Formula & Space group & System & experiment & Theory & Remark & Result \\
\hline
ZnPdCoSc & F-43m & neutral Sc vacancy defect, 32-atom supercell, referenced to the pure elements & - & GGA-PBEsol & - & formation enthalpy 3.07 eV \\
MnCuIn2S4 & I-42m & neutral In vacancy defect, 32-atom supercell, referenced to the pure elements & - & HSE & doubtful: it includes the strain energy of another functional's geometry & formation enthalpy -2.04 eV \\
Pd2B & Pnnm & Ga substitutional on B, 1-in-8 replacement & - & r2SCAN+SOC & doubtful: it includes the strain energy of another functional's geometry & substitutional energy 0.51 eV \\
PtFe4Mo & F-43m & neutral Mo vacancy defect, 24 atoms/cell & - & r²SCAN & doubtful & mean density of states in a window of roughly ±0.4 eV centred on EF 0.662 states/eV per atom; spin polarization ratio near the Fermi energy -26.49 %; total magnetic moment per cell 37.55 μ_B; maximum spin magnetic moment on a single atom 2.710 μ_B \\
(110)-oriented tetragonal rutile vanadium dioxide surface & - & 9.6 Å slab & VO2 (P21/c): work function 4.81 eV & vdW-DF2 & - & E_vac − EF 5.69 eV \\
(11-20)-oriented Ca2AsI surface & R-3m & 4.3 Å slab & - & HSE & - & theoretical bandgap energy 2.08 eV \\
RhIr13Ti2 & Amm2 & far configuration & - & SCAN & - & mean density of states in a window of roughly ±0.4 eV centred on EF 0.728 states/eV per atom \\
(11-20)-oriented Hg3CdSe2Te2 surface & R3m & 8.9 Å slab & - & LDA & - & ionization potential 5.32 eV \\
sodium bismuthide & P-3c1 & - & Na3Bi (P63/mmc): formation enthalpy -191 kJ/mol & SCAN+rVV10 & doubtful: it includes the strain energy of another functional's geometry & enthalpy of formation -0.45 eV per atom \\
(100)-oriented WZrMn2O8 surface & Cmmm & 9.7 Å slab & - & r2SCAN+rVV10 & not the ground state & E_surf 1.61 J m⁻² \\
Ru3PtPd2Si3 & Pm & Ag substituting for Pt, 1 in 4 & - & BEEF-vdW & doubtful: it includes the strain energy of another functional's geometry & substitutional energy 1.76 eV \\
molybdenum oxytrichloride & C2 & P substitutional on O, 1-in-6 replacement & - & MS-PBEl & - & total magnetic moment per cell 5 μ_B; maximum spin magnetic moment on a single atom 0.820 μ_B \\
(100)-oriented Al3Ag4 surface & Immm & 7.6 Å slab & - & GGA-PBEsol & - & E_vac − EF 4.28 eV \\
Hf5ZrC4N2 & P3m1 & Cl substituting for C (site 1 of 4), 1 in 16 & - & r²SCAN & - & substitutional energy 3.30 eV \\
In5AlMn2Ba2 & I4/mmm & - & - & HSE & not the ground state; doubtful & average volume per atom 27.8 Å³/atom \\
CdSrRaSb2 & Cmc21 & - & - & HSE & - & theoretical bandgap energy 0.98 eV \\